Computed values

* amorphous InGaZnO4 of low density (4.75 g/cm³), O atom (bonded to 1 In, 1 Ga and 2 Zn; 3.39 Å from the defect) at interstitial H (charge -1; as a hydroxyl; nearest metals Ga at 2.6 Å, In at 2.9 Å, In at 3.0 Å, Ga at 3.8 Å and Zn at 3.8 Å): LAK on r²SCAN geometries (remark: such values missed their lab check; a learned potential made the glass; metals trap two of the electrons, and in HSE06 such forms are almost never as stable as charge +1) quadrupole coupling C_Q of ¹⁷O 1.42 MHz